Computed values

thermal ALD of Mo on Mo(110) from MoCp2Cl2, then CH3CH2OH, doses: 10 Pa for 2 s then 100 Pa for 10 s, with 5 s purges
functional: a mean-field microkinetic model on r²SCAN+rVV10//rev-vdW-DF2 (worse than guessing on published processes)
remark: this model missed its lab check; the precursor already loosens a ligand as it lands; the model has no sink for the precursor's carbon, so any that stays limits growth; no growth of Mo, with solid C favoured; that may be false, as this functional puts deposition too far uphill
net Mo loading per cycle at T = 100 °C: 0.00 atoms/nm²
net Mo loading per cycle at T = 200 °C: 0.00 atoms/nm²
net Mo loading per cycle at T = 300 °C: 0.00 atoms/nm²
net Mo loading per cycle at T = 400 °C: 0.00 atoms/nm²

thermal atomic layer deposition of MoSi<sub>2</sub> from MoF<sub>5</sub> followed by SiH<sub>2</sub>I<sub>2</sub> on the Mo/Si-terminated (110) surface of tetragonal MoSi<sub>2</sub>, doses: 10 Pa for 2 s then 100 Pa for 10 s, with 5 s purges
functional: a mean-field microkinetic model on RPBE//rev-vdW-DF2 (worse than guessing on published processes)
remark: this model missed its lab check; growth from the precursor alone may be false; some by-products' volatility is assumed; self-limited growth; the amount may depend on the film's assumed reach
net Mo loading per cycle at T = 300 °C: 0.40 atoms/nm²
net Si loading per cycle at T = 300 °C: 0.80 atoms/nm²
net Mo loading per cycle at T = 400 °C: 2.9 atoms/nm²
net Si loading per cycle at T = 400 °C: 5.8 atoms/nm²

thermal ALD of Mo<sub>2</sub>N on Mo/N-terminated β-Mo<sub>2</sub>N(001) from MoO<sub>2</sub>Br<sub>2</sub>, then NH<sub>3</sub>, then H<sub>2</sub>, doses: 10 Pa for 2 s then 100 Pa for 10 s then 100 Pa for 10 s, with 5 s purges
functional: a mean-field microkinetic model on rev-vdW-DF2 (worse than guessing on published processes)
remark: this model missed its lab check; the model lacks some of a nitride's states, so a lack of growth may be false; saturation is unsure, as dense layers rebuild the surface; no growth of Mo2N; that may be false, as this functional puts deposition too far uphill
net Mo loading per cycle at T = 100 °C: 0.00 atoms/nm²
net N loading per cycle at T = 100 °C: 0.00 atoms/nm²
net Mo loading per cycle at T = 200 °C: 0.00 atoms/nm²
net N loading per cycle at T = 200 °C: 0.00 atoms/nm²